the Ru-Rh compound Ru4Rh3 (space group #176) was studied in DFT-LDA (remark: doubtful: it includes the strain energy of another functional's geometry), where its ΔHf equals 0.0 eV/atom.
The neutral Au vacancy (V(Au)) (site 4 of 4) in Au-Cu compound Au8Cu3 (space group #12) (33-atom host supercell) was studied in r²SCAN, where its near-Fermi-level density of states (DOS, window half-width ≈ 0.4 eV) equals 0.286 states/eV per atom.
Within OFR2, silver radium rhenium sulfide (AgRa2ReS6) (space group #225) is found to have a ΔHf of -0.9 eV/atom.
Within r²SCAN, a (1 1 0) slab of indium gallium aluminum nitride (InGa2Al2N5) (space group #107) (film thickness 8.6 Å) is found to have a surface energy γ of 0.8 J/m^2.